HSE06 (partly with r2SCAN force constants) + T-matrix and Boltzmann transport run on 3C-SiC [F-43m], Be on Si's site, charge -2, no free-carrier scattering, 1e20 defects/cm³ (remark: the same calculation in r2SCAN missed its lab check on dopants that give free carriers; the defect's scattering is probably a little low; the change in the bonds probably reaches beyond the atoms calculated) finished: lattice thermal conductivity at 300 K (with only the defect's force-constant change) = 370 W/(m K)